According to r²SCAN, the (1 0 1) face of AlCuS4Zn2 (I-42m, No. 121) (terminated by a half layer of Cu over S) has an outer atoms move out from slab middle (Cu) of -0.87 Å. At the r²SCAN level, the (1 1 1) face of Na5O5V (Pbcm, No. 57) (terminated by a half layer of Na4O2 over 2 Na) shows a calculated gap at face of 1.93 eV. At the r²SCAN with HSE06 band edges level, an antimony-site vacancy (VSb) in As3SbSi2Zn2 (C2, No. 5) (remark: further charges may be stable) shows a unpaired electrons (charge 0) of 1 and a unpaired electrons (charge -1) of 0.00. At the r²SCAN with HSE06 band edges level, As on Ge's site in K2GeF6 (P-3m1) (remark: further charges may be stable) shows a zero phonon line (hole capture at charge -1) of 5.59 eV, a relaxation energy (hole capture at charge -1) of 2.04 eV, a mean phonon energy (hole capture at charge -1) of 51 meV, a lower bound on the Huang Rhys factor (hole capture at charge -1) of 40.0, a classical barrier to nonradiative capture (hole capture at charge -1) of 1.55 eV and an emission peak if radiative (hole capture at charge -1) of 3.55 eV. At the HSE level, germanium on the gallium site neighboring sulfur on the nitrogen site (GeGa–SN) in wurtzite GaN (remark: shallow levels aren't counted) shows an only stable charge of 2 e. According to r²SCAN, a self-trapped electron in majindeite (Mg2Mo3O8) has a trapping energy of 0.31 eV, a level below conduction band of 0.74 eV and a distortion energy of 0.43 eV. At the r²SCAN+rVV10 level, the (110) surface of C4H6AgN3 (I-42d) (ending in H over H, half a plane of C, H, N, C, H, CN, half a plane of C, NH, AgH and H) shows a surface energy of 0.23 J/m2. According to r²SCAN, the (3 0 1) face of LiO2Ru (Pnnm, No. 58) (terminated by LiO2Ru over LiO2Ru) has a tensile surface stress averaged over directions of -2.1 N/m.